First-principles data

Ga3Pd2RhMg3 (space group P-62m), Sn_Mg defect, 1 in 9 by r2SCAN+SOC (remark: doubtful: it includes the strain energy of another functional's geometry) -> substitution energy 0.53 eV
chalcopyrite GaCuS2 (space group I-42d), Zn_Ga defect, 1 in 8 by AM05 (remark: doubtful: it includes the strain energy of another functional's geometry) -> substitution energy 0.46 eV
CuBiO2 (space group P-1), Ni substituting for Cu (site 2 of 2), 1 in 6 by r2SCAN -> substitution energy 0.46 eV
Cd4Mg2Se5Te (space group P1), P_Se defect (site 5 of 5), 1 in 20 by PBEsol -> substitution energy 2.26 eV
wurtzite GaN, Te_Ga defect, 1 in 18 by SCAN+rVV10 (remark: doubtful: it includes the strain energy of another functional's geometry) -> substitution energy 6.82 eV
orthorhombic perovskite GaYO3, Sc_Y defect, 1 in 8 by LDA (remark: doubtful: it includes the strain energy of another functional's geometry) -> substitution energy 0.69 eV
GaFe6V (space group P4/mmm), Zn_Ga defect, 1 in 4 by r2SCAN (remark: doubtful) -> substitution energy 0.44 eV
In2S2Te (space group I4_1md), O_S defect, 1 in 12 by PBEsol -> substitution energy -1.30 eV
AlGaO3 (space group Cm), Cl_O defect (site 1 of 9), 1 in 27 by PBEsol+D3(BJ) (remark: doubtful: it includes the strain energy of another functional's geometry) -> substitution energy 7.29 eV
Ti2AgAl3 (space group R-3m), Sn substituting for Al, 1 in 12 by r2SCAN+D3(BJ) (remark: doubtful: it includes the strain energy of another functional's geometry) -> substitution energy 0.97 eV
RhCaGe3 (space group I4mm), Cd_Ca defect, 1 in 5 by revTPSS (remark: doubtful: it includes the strain energy of another functional's geometry) -> substitution energy 2.82 eV
In6PAs2Sb3 (space group P1), Pb_In defect (site 5 of 6), 1 in 12 by PET-OMat-S (machine-learned potential) -> substitution energy 0.73 eV